First-principles data

Formula & Space group & Case & Theory & Remark & Result \\
\hline
monoclinic CsVSe2 & C2/c, No. 15 & (001)-oriented surface, 8.0 Å film & hybrid DFT (HSE06) & doubtful: it includes the strain energy of another functional's geometry & specific surface energy 0.40 J/m^2 \\
monoclinic Al3B5N5P3 & Cm, No. 8 & sheet, 1 layer & r²SCAN+D3(BJ) & - & mean nearest-neighbour (NN) spacing 1.665 Å; out-of-plane distance between the outermost atoms 8.392 Å; lattice constant a 3.020 Å; unit-cell parameter b 5.065 Å \\
monoclinic Na9Ag3Sb4O16 & P2, No. 3 & - & PBEsol+D3(BJ) & doubtful: it includes the strain energy of another functional's geometry & excess enthalpy over a mechanical mixture of P4122 Ag3SbO4 and P4122 Na3SbO4 5.574 meV atom⁻¹ \\
orthorhombic Zr2TiN & Immm, No. 71 & (010)-oriented surface, 4.1 Å film & PBEsol+DMFT & - & maximum long-time d-shell magnetic moment in the paramagnetic phase 0.158 μ_B; max. instantaneous d moment 1.619 μ_B; m*/m_band 1.132 \\